crystal; symmetry; case; functional; energy of formation [eV]
Cd2SeTe; P-4m2; neutral Te-on-Se antisite, 32-atom cell, from the pure elements; GGA-PBE; 0.3